formula & case & method & remark & result \\
\hline
a-InZnO (In:Zn = 1:2) & O atom (neighbours Zn at 1.96 Å (which has 4 O), Zn at 1.99 Å (4 O), In at 2.17 Å (6 O), Zn at 2.21 Å (5 O)), defect-free, quenched sample 1, 1 eV broadening, energy scale calibrated to ZnO's measured peak & LAK with a full core hole on r2SCAN geometries & not checked against measurements; a learned potential made the glass & oxygen K-edge photoabsorption cross section at peak 1 of 4 0.91 Mb; O K-edge XAS intensity at the top of peak 2 of 4 (as a cross section) 0.82 Mb; O K-edge XANES peak cross-section (peak 3 of 4) 0.51 Mb; photoabsorption cross-section σ at O K-edge peak 4 of 4 0.36 Mb \\
gaseous Li2(hmds)2(C4H10O)2 (C4H10O has SMILES CCOCC) & from the crystal with space group P-4n2, 2 formula units per primitive cell & rev-vdW-DF2 & - & harmonic wavenumber of the lowest-frequency vibrational mode 19 1/cm \\
elementary step C$_{2}$H$_{6}$* + * → C$_{2}$H$_{5}$* + H* on Rh(100) & - & rev-vdW-DF2 & this method missed its lab check & activation barrier relative to the adsorbed reactant 0.43 eV; transition-state level on the energy profile, with the gas-phase reactant as zero 0.13 eV \\
α-cristobalite SiO$_{2}$(101) with a single-silanol density of 4.9 nm⁻² & band of the skeletal bend at Si bonded to two C, N and O (mixed with the Si-N stretch of N bonded to two C and Si; skeletal bend at N bonded to two C and Si; one mode per cell) at the reacting site after the step O-H* + SiMe3(NC4H8) → O-SiMe2(NC4H8)* + CH4, 1.6 nm² cell & r2SCAN+rVV10 & the product may have lower forms; less sure, as it couples to atoms that were held & relative contribution of the named vibration to the band 28 % \\
β-Si3N4(0001) with 6.0 Si-H and 6.0 NH per nm² & one impact of a neutral 25 eV Ar atom, incident along the normal, on a line that passes 0.10 Å from H 0.6 Å above the top and 0.53 Å from N 0.2 Å below the top, slab at 0 K, depths below the host's highest atom, negative above it & r2SCAN molecular dynamics & one trajectory, not a mean & kinetic energy (KE) of the substrate atoms at a simulation time of 1.2 fs 0.00 eV; kinetic energy (KE) of the substrate atoms at a simulation time of 7.1 fs 0.00 eV; kinetic energy (KE) of the substrate atoms at a simulation time of 13 fs 0.04 eV; kinetic energy (KE) of the substrate atoms at a simulation time of 19.8 fs 1.96 eV; kinetic energy (KE) of the substrate atoms at a simulation time of 26.2 fs 4.86 eV; kinetic energy (KE) of the substrate atoms at a simulation time of 28.6 fs 6.65 eV \\
zinc-blende GeSi & interstitial F atom, ordered model, charge +1 & r²SCAN & its structure depends on the supercell's size & nearest-neighbor F–Si distance 1.69 Å; nearest-neighbor F–Ge distance 1.98 Å; 2nd shortest F-Ge interatomic distance around F 3.01 Å; 2nd shortest F-Si interatomic distance around F 3.11 Å; interatomic distance r(F–Ge) to the 3rd closest Ge atom 3.16 Å; interatomic distance r(F–Si) to the 3rd closest Si atom 3.19 Å \\
NH2 adsorbed on Al/Cu-terminated θ-CuAl2(101) & - & RPBE//rev-vdW-DF2 & the same calculation in rev-vdW-DF2 missed its lab check & formation energy with NH$_{3}$(g) and H$_{2}$(g) as reference states -0.57 eV \\
α-Al$_{2}$O$_{3}$ & Zr substituting for Al next to Cl substituting for O, charge 0, spin 1, about C1 symmetry, nucleus: Al with 6 O at 1.85 to 2.01 Å, 3.47 Å from the atom with the most spin & DD-PBE0 on HSE06 geometries & the ground state is unsure & ²⁷Al quadrupolar coupling constant -6.31 MHz; N↑ − N↓ in the atom's Voronoi cell 0.005 electrons \\